Calculations on ThCr2Si2-type BaPd2As2 (+1.2% biaxial strain in the (001) plane) with PET-MAD-S 1.6 (machine-learned potential) yield a strain-induced change in total energy of 2.181 meV atom⁻¹ and a ⟨σ_∥⟩ (tension positive) of 1.364 GPa. With DFT-PBEsol, we obtain for ordered Cu3Ta0.5Nb0.5Te4 (P-42m) a volume per atom of 25.1 Å³ per atom. Calculations on hafnium orthosilicate (Cmmm) (+4.5% shear strain between [010] and [100]) with DFT-PBEsol yield a low-frequency dielectric constant of 21.8. Experiment gives unstrained HfSiO4 (amorphous) a static permittivity of 15. Calculations on lithium tellurate (Cmcm) with DFT-PBEsol yield a conduction-band effective mass of 0.53 m_e.